crystal & space group & functional & V/N [Å³ per atom] \\
\hline
SnGa2Ni2 & P-3m1 & LDA & 15 \\
Na2TeF6 & P-31m & r2SCAN & 14 \\